First-principles data

[PBEsol] α-cristobalite SiO2(101) with 4.9 single silanols per nm², band of the O-H stretch of OH bonded to Hf (the lower in wavenumber of 2 such; one mode per cell) at the reacting site after the step Hf-O-H* + Ti(OMe)4 → Hf-O-Ti(OMe)3* + MeOH (earlier: HfCl4 binds at O-H and loses Cl as HCl, then H2O replaces the grafted group's Cl with OH, releasing HCl (three times)), 1.6 nm² cell (remark: the product may have lower forms): avg. bond length (stretching bonds) = 0.972 angstrom
[PBEsol] Ru(0001), with a quarter layer of O in hcp hollows (2×2), band of the C-H stretch of CH3 bonded to N (the lower in wavenumber of 2 such; one mode per cell) at the reacting site after the step SiMe3(NMe2) → SiMe3* + NMe2*, 1.0 nm² cell (remark: the product may have lower forms): avg. bond length (stretching bonds) = 1.156 angstrom
[PBEsol] amorphous InGaZnO4 with 6.9 OH per nm², band of the symmetric Si-O stretch of O bonded to Ga and Si (mixed with the Ga-O stretch of O bonded to Ga and Si; one mode per cell) at the reacting site after the step O-H* + O-SiH2(NHtBu)* → (O)2SiH2* + tBuNH2 (earlier: SiH2(NHtBu)2 binds at O-H and loses NHtBu as tBuNH2), 1.2 nm² cell (remark: one small patch, and a learned potential made the glass; the product may have lower forms): avg. bond length (stretching bonds) = 1.639 angstrom
[HSE06-D3(BJ)] β-Si₃N₄(101̄0) functionalized with NH₂ at 4.5/nm² and NH at 4.5/nm², band of the symmetric N-H stretch of hydrogen-bonded NH2 bonded to Si (2 modes per cell) at the reacting site before the step N-H* + SiMe3(NMe2) → N-SiMe3* + HNMe2, 1.3 nm² supercell: avg. bond length (stretching bonds) = 1.015 angstrom
[PBEsol] OH-terminated α-Al₂O₃(0001) with 15.3 bridging OH nm⁻², band of the O-H stretch of weakly hydrogen-bonded OH bonded to two Al (the 2nd highest in wavenumber of 3 such; 2 modes per cell) at the reacting site after the step Ru(dmbd)(CO)3 → Ru(dmbd)(CO)2* + CO (dmbd = 2,3-dimethylbutadiene), 1.4 nm² supercell (remark: the product may have lower forms): avg. bond length (stretching bonds) = 0.974 angstrom
[rev-vdW-DF2] (1̄11) facet of monoclinic HfO₂ hydroxylated to 2.3 terminal and 2.3 bridging OH sites per nm², band of the antisymmetric C-H stretch of CH3 bonded to C (3 modes per cell) at the reacting site after the step O-H* + AlEt3 → O-AlEt2* + C2H6, 1.3 nm² supercell (remark: the product may have lower forms): avg. bond length (stretching bonds) = 1.104 angstrom
[PBEsol] clean Si(100)-p(2×2) with buckled dimers, band of the Si-Cl stretch of Cl bonded to Si (one mode per cell) at the reacting site after the step HfCl4 → HfCl3* + Cl*, 1.2 nm² supercell (remark: the product may have lower forms): avg. bond length (stretching bonds) = 2.078 angstrom